[r2SCAN] Ti3HgN [Pm-3m, #221]: density = 8.26 g cm⁻³, E_hull (compound itself excluded from the hull) = -35 meV atom⁻¹, cohesion energy = 4.83 eV per atom, total DOS at the Fermi energy = 0.59 per eV per atom
[HSE06] Na3Li2IO6 [C2/m, #12]: calculated band gap = 4.22 eV
[r²SCAN+rVV10] SiO2 [I-4m2, #119]: calculated band gap = 6.40 eV [measured: SiO2 (quartz, P3121): band gap = 9.0 eV (approximate)]
[LDA] zinc-blende AgI: heat of formation = -0.15 eV per atom [measured: formation enthalpy = -0.3233 eV/atom (zinc blende (γ))]
[r²SCAN+rVV10] TlPbSCl [Cmcm, #63]: volume per atom = 27.9 Å³ per atom
[r²SCAN+rVV10] RbS2 [C2, #5]: density = 2.80 g cm⁻³, cohesion energy = 3.12 eV per atom
[r2SCAN] Na11Te4F3 [I4mm, #107] (remark: without LO-TO splitting): ω_max(Γ) = 328 cm-1
[PBEsol] Li7Lu2Ir3 [P4/mmm]: heat of formation = -0.27 eV per atom
[PBEsol] LiHf2Re [Fm-3m]: electron-phonon-coupling-weighted log-average phonon energy = 13.1 meV, clean-limit London penetration depth = 47 nm, intrinsic coherence length ξ_0 = 755 nm, electron–phonon coupling constant times mean square phonon energy = 151 meV²
[r²SCAN+rVV10] CsCu2ICl2 [P21/m, #11]: density = 4.61 g cm⁻³, E_hull (compound itself excluded from the hull) = -5 meV atom⁻¹, cohesion energy = 3.27 eV per atom
[r2SCAN] KCuF3 [P4/mbm]: net magnetization = 0.00 μB/atom
[r2SCAN] Ge(SH)2 [P21, #4]: density = 2.21 g cm⁻³, E_hull (compound itself excluded from the hull) = 53 meV atom⁻¹, cohesion energy = 3.08 eV per atom
[r²SCAN+rVV10] KTlCl [Cmcm, #63]: volume per atom = 31.2 Å³ per atom
[HSE06] BiSBr [Pnma, #62]: calculated band gap = 2.64 eV [measured: band gap = 1.88 eV (SbSI type)]
[r2SCAN] NaYPd2As2 [P63/mmc, #194]: net magnetization = 0.00 μB/atom
[r²SCAN+rVV10] HfTiNCl2 [P3m1, #156]: density = 6.36 g cm⁻³, E_hull (compound itself excluded from the hull) = 42 meV atom⁻¹, cohesion energy = 5.73 eV per atom, total DOS at the Fermi energy = 0.28 per eV per atom